Calculated properties

Ca₂Zn₁₁CuGe₄ (I4/mmm) was studied in PET-OMat-S (machine-learned potential), where its shear modulus (VRH average) equals 27.05 GPa, its Young's modulus E in the Hill approximation equals 71.24 GPa, its largest normal-mode wavenumber at the simulation cell's Brillouin-zone center equals 235.9 1/cm, its energy of mixing ΔE_mix (reference states: CaCu₆Ge₂ and CaZn₆Ge₂, both in space group P4/mmm) equals -12.68 meV per atom, its Poisson's ratio (Voigt–Reuss–Hill average) equals 0.317 and its longitudinal acoustic velocity (polycrystalline average) equals 4.056 km s⁻¹.

Within WC, a Cs₂SrMnBr₆(101̄0) slab (P3̄m1) (20.0 Å film) is found to have a magnetic moment per atom of 0.50 μ_B/atom.